Calculations on (C4H4N2)(C4H4O4) [P-1, triclinic] with r2SCAN+rVV10 yield an effective hole mass along a direction tilted 17° from the normal to the b–c plane of 3.5 m_e, a mh* (19° from b*) of 15 m_e and an effective mass of holes at 15° to the c-axis of 46 m_e.
Calculations on KCaFeCl5 (potassium calcium iron chloride) [C2/c, monoclinic] with r2SCAN+U+rVV10 yield a mh* at 9° from [101] of 19 m_e and a mh* at 3° from [10−1] of 20 m_e.
With r2SCAN meta-GGA, we obtain for RuLuSr2O6 double perovskite a b-axis hole mass mh,b of 2.6 m_e and an a-axis hole effective mass of 3.1 m_e.
Calculations on C17H13NOS2 [P-1, triclinic] with r2SCAN+rVV10 yield a mh* (20° from b*) of 1.7 m_e, an effective mass of holes at 8° to the c-axis of 4.8 m_e and a hole mass 27° off the a-axis of 19 m_e.
Calculations on Mg2ScPaN4 (magnesium scandium protactinium nitride) [P2/m, monoclinic] with r2SCAN meta-GGA yield a mh* at 5° from [10−1] of 0.56 m_e, a b-axis hole mass mh,b of 1.4 m_e and a mh* at 7° from [101] of 1.6 m_e.
Calculations on BiN2F3 [P21/m, monoclinic] with r2SCAN+rVV10 yield an a-axis hole effective mass of 2.0 m_e and a b-axis hole mass mh,b of 2.4 m_e.
Calculations on Ba2Sc2O5 (barium scandium oxide) [Ima2, orthorhombic] with r2SCAN meta-GGA yield an effective mass of holes in the c direction of 0.62 m_e and a b-axis hole mass mh,b of 1.4 m_e.
With r2SCAN+U, we obtain for RbInUBr6 (rubidium indium uranium bromide) [P-31c, trigonal] a m* of holes parallel to the (001) plane of 3.2 m_e and an effective mass of holes in the c direction of 38 m_e.
Calculations on NaPuS2O8 [I-4, tetragonal] with r2SCAN meta-GGA yield an effective mass of holes in the c direction of 28 m_e.
Calculations on GaCrF6 (gallium chromium fluoride) [R-3, rhombohedral] with r2SCAN+U yield a m* of holes parallel to the (001) plane of 7.5 m_e and an effective mass of holes in the c direction of 5.4 m_e.
With r2SCAN+rVV10, we obtain for C14H14ClNO6 [P-1, triclinic] an a-axis hole effective mass of 6.4 m_e and a mh* (15° from b*) of 36 m_e.
With r2SCAN meta-GGA, we obtain for Ca5Si2N6 [C2/m, monoclinic] a b-axis hole mass mh,b of 1.1 m_e, an effective hole mass along a direction tilted 26° from the normal to the b–c plane of 1.5 m_e and an effective mass of holes at 26° to the c-axis of 6.0 m_e.
Calculations on CsNa3PbO4 (cesium sodium lead oxide) [P-1, triclinic] with r2SCAN meta-GGA yield a mh* at 24° from [1−10] of 15 m_e, a mh* at 8° from [110] of 22 m_e and a hole effective mass at 9° from the c* axis of 28 m_e.
Calculations on Li2MgZrO4 (lithium magnesium zirconium oxide) [I-4m2, tetragonal] with r2SCAN meta-GGA yield a m* of holes parallel to the (001) plane of 1.1 m_e.
With r2SCAN+rVV10, we obtain for Rb3PaPu3S8 (rubidium protactinium plutonium sulfide) [R-3m, rhombohedral] a m* of holes parallel to the (001) plane of 17 m_e and an effective mass of holes in the c direction of 46 m_e.
Calculations on Li4Pm3TmTe8 [R-3m] with r2SCAN+rVV10 yield a m* of holes parallel to the (001) plane of 1.4 m_e and an effective mass of holes in the c direction of 0.25 m_e.
Calculations on Cs3TbBi2Te6 (cesium terbium bismuth telluride) [C2/m, monoclinic] with r2SCAN+rVV10 yield a hole effective mass at 2° from the c* axis of 5.5 m_e and a hole mass mh (⊥ to that direction) of 0.77 m_e.
Calculations on Tl3BiO3 (thallium bismuth oxide) [P21/m, monoclinic] with r2SCAN+rVV10 yield an effective hole mass along a direction tilted 22° from the normal to the b–c plane of 0.77 m_e, a b-axis hole mass mh,b of 1.5 m_e and a mh* at 18° from [10−1] of 3.3 m_e.
With r2SCAN+U, we obtain for MgMnVP2O8F2 [P1, triclinic] a mh* at 5° from [11−1] of 4.2 m_e and a mh* at 4° from [1−10] of 18 m_e.
With r2SCAN+rVV10, we obtain for Rb3Ba2PaS6 [C2/m] a hole mass 3° off the a-axis of 1.7 m_e, a b-axis hole mass mh,b of 2.1 m_e and a hole effective mass at 3° from the c* axis of 14 m_e.
Calculations on Cs2ReCl5F [I4mm] with r2SCAN+rVV10 yield a m* of holes parallel to the (001) plane of 6.3 m_e and an effective mass of holes in the c direction of 3.2 m_e.
Calculations on RaCoF6 (radium cobalt fluoride) [C2/m, monoclinic] with r2SCAN+U yield a b-axis hole mass mh,b of 7.2 m_e, a mh* at 15° from [10−1] of 10 m_e and a mh* at 2° from [101] of 20 m_e.
With r2SCAN meta-GGA, we obtain for SrBa3Ge2O8 [P-3m1, trigonal] a m* of holes parallel to the (001) plane of 11 m_e and an effective mass of holes in the c direction of 3.1 m_e.
Calculations on CuH2P2O7 [C2/c, monoclinic] with r2SCAN+rVV10 yield a hole mass 5° off the a-axis of 6.4 m_e, a b-axis hole mass mh,b of 14 m_e and a hole effective mass at 5° from the c* axis of 19 m_e.
With r2SCAN+rVV10, we obtain for C8H6ClNO3 [P43] a m* of holes parallel to the (001) plane of 5.2 m_e and an effective mass of holes in the c direction of 4.6 m_e.
Calculations on Ra3CaF8 (radium calcium fluoride) [I4/mmm, tetragonal] with r2SCAN meta-GGA yield a m* of holes parallel to the (001) plane of 4.9 m_e and an effective mass of holes in the c direction of 3.5 m_e.
With r2SCAN+rVV10, we obtain for Na2LiSbCl6 [R3] a m* of holes parallel to the (001) plane of 8.6 m_e and an effective mass of holes in the c direction of 3.2 m_e.
With r2SCAN+rVV10, we obtain for C13H14O3S [P-1, triclinic] a hole effective mass at 7° from the b axis of 2.8 m_e and a hole mass 8° off the a-axis of 17 m_e.
With r2SCAN+rVV10, we obtain for Na4SrBr6 (sodium strontium bromide) [Cmcm, orthorhombic] an effective mass of holes in the c direction of 1.3 m_e, a b-axis hole mass mh,b of 2.9 m_e and an a-axis hole effective mass of 4.2 m_e.
Calculations on Sr5O(PO4)3 [P63/m] with r2SCAN meta-GGA yield a m* of holes parallel to the (001) plane of 20 m_e and an effective mass of holes in the c direction of 8.7 m_e.
With r2SCAN+rVV10, we obtain for PbCuSO6H2 [P21/m, monoclinic] a b-axis hole mass mh,b of 1.0 m_e and an a-axis hole effective mass of 6.8 m_e.
With r2SCAN+rVV10, we obtain for C30H32N2O2S2Si2 [P-1, triclinic] a mh* at 32° from [1−10] of 4.2 m_e, a mh* at 23° from [110] of 12 m_e and an effective mass of holes at 16° to the c-axis of 35 m_e.